Task: estimate the DFT (r2SCAN) result for monoclinic Cr3S2Te2 (space group #12).
Answer: normalized volume derivative of the magnetic moment, (V/M)(dM/dV) 0.38 and incompressibility K 61.9 GPa